Ti6C4Sb3 (space group P-6m2) by r²SCAN -> density ρ 5.87 g/cm3, atomisation energy per atom 5.89 eV/atom, electronic density of states at the Fermi level N(EF) 0.374 per eV per atom